[AM05] Cd₂MgBeTe₃Se (space group Cm): directional harmonic mean hole mass ⟨1/mh*⟩⁻¹ = 0.317 m_e, mixing enthalpy with respect to P-42m BeMgCd₂Te₄ and P-42m BeMgCd₂Se₄ = 12.12 meV per atom
[mTASK] magnesium vanadium oxide Mg₃VO₄ (space group P2/c) (remark: doubtful): directional harmonic mean hole mass ⟨1/mh*⟩⁻¹ = 4.101 m_e
[HSEsol] calcium lead tungsten oxide Ca₂PbWO₆ (space group C2/m): directional harmonic mean hole mass ⟨1/mh*⟩⁻¹ = 0.541 m_e, GH = 38.03 GPa, E_VRH = 103.1 GPa, highest Gamma-point phonon wavenumber of the calculated cell = 824.3 1/cm, VRH Poisson's ratio = 0.355, longitudinal wave velocity of the polycrystalline aggregate = 4.997 km s⁻¹
[DFT-HSE06] Ga₂In₃AsSb₄ (space group Imm2) (remark: doubtful: the gap is so narrow that the bands may be inverted): directional harmonic mean hole mass ⟨1/mh*⟩⁻¹ = 0.046 m_e
[DFT-PBEsol] CdLi₂GeSe₂S₂ (space group P1): directional harmonic mean hole mass ⟨1/mh*⟩⁻¹ = 0.564 m_e, GH = 14.73 GPa, E_VRH = 39.08 GPa, VRH Poisson's ratio = 0.326, longitudinal wave velocity of the polycrystalline aggregate = 3.852 km s⁻¹
[mBEEF] HfSi3C4 (space group P-4m2) (remark: doubtful): directional harmonic mean hole mass ⟨1/mh*⟩⁻¹ = 0.725 m_e
[SCAN] Ba2YTaO6 (space group C2/m) (remark: doubtful): directional harmonic mean hole mass ⟨1/mh*⟩⁻¹ = 3.754 m_e
[r2SCAN+D3(BJ)] sodium yttrium scandium selenide Na₂YScSe₄ (space group P2/m): directional harmonic mean hole mass ⟨1/mh*⟩⁻¹ = 0.439 m_e
[DFT-r2SCAN] lead gallium aluminum telluride PbGaAlTe₄ (space group P4/nbm): directional harmonic mean hole mass ⟨1/mh*⟩⁻¹ = 0.572 m_e
[WC] double half-Heusler InNi₂Ti₂Sb: directional harmonic mean hole mass ⟨1/mh*⟩⁻¹ = 1.004 m_e
[mTASK] SrSi4O9 (space group C2) (remark: doubtful): directional harmonic mean hole mass ⟨1/mh*⟩⁻¹ = 2.205 m_e
[DFT-r2SCAN] rock-salt CsF, +1.6% uniaxial strain along [001], other dimensions held: directional harmonic mean hole mass ⟨1/mh*⟩⁻¹ = 1.987 m_e, total energy per atom referenced to zero strain = 0.671 meV per atom, uniaxial stress (tension positive) = 0.748 GPa
[DFT (LDA)] scandium gold oxide ScAuO₂ (space group R-3m): directional harmonic mean hole mass ⟨1/mh*⟩⁻¹ = 0.304 m_e, GH = 46.27 GPa, E_VRH = 127.0 GPa, C11 = 228.1 GPa, C12 = 85.80 GPa
[TASK] Li₉NSe₃ (space group Pm-3m): directional harmonic mean hole mass ⟨1/mh*⟩⁻¹ = 1.119 m_e
[DFT (LDA)] ZnHfO3 (space group R3c): directional harmonic mean hole mass ⟨1/mh*⟩⁻¹ = 2.628 m_e
[DFT-PBEsol] K2NaH3F6 (space group C2/m) (remark: doubtful): directional harmonic mean hole mass ⟨1/mh*⟩⁻¹ = 6.327 m_e